Calculated properties

| crystal | symmetry | system | theory | Hf Bader charge q (ground state) [e] | Δq_Bader(Hf) relative to the pristine bulk [e] |
|---|---|---|---|---|---|
| monoclinic hafnium oxide | P21/c | hafnium–oxygen divacancy, charge -2, on the O site with 3 Hf at 2.04 to 2.14 Å, atom: Hf with 7 O at 2.00 to 2.34 Å, 3.3 Å from the defect | r2SCAN | 2.63 | -0.02 |